Computed values

compound	symmetry	case	theory	theoretical Eg^dir [eV]
PbPtO4	P2/m, no. 10	lattice fixed to that of SnPtO4	GW (G₀W₀@r2SCAN)	1.380
LaYAl2O6	R32, no. 155	-	r2SCAN	5.107